First-principles data

Within PBEsol, Co1 Rh1 (R3̄m, no. 166) (-3% biaxial strain in the (11-20) plane) is found to have a density of states within about 0.2 eV of the Fermi level of 1.261 states/eV per atom, a mean Fermi velocity of 3.569 10⁵ m/s, a spin polarisation near the Fermi level of -12.59 %, a largest spin moment on one atom of 1.584 μB and a mean in-plane stress, positive in tension of -17.14 GPa.
ordered In₀.₇₅Ga₀.₂₅P (Cmmm, no. 65) was studied in PBEsol, where its density of states within about 0.2 eV of the Fermi level equals 0.529 states/eV per atom.
Hf1 Ru1 Si1 (F4̄3m, no. 216) (on the lattice of HfCoSi) was studied in PBE, where its density of states within about 0.2 eV of the Fermi level equals 1.208 states/eV per atom and its mean Fermi velocity equals 3.180 10⁵ m/s.
Within r²SCAN+rVV10, C1 Si1 (R3̄m, no. 166) is found to have a density of states within about 0.2 eV of the Fermi level of 0.247 states/eV per atom.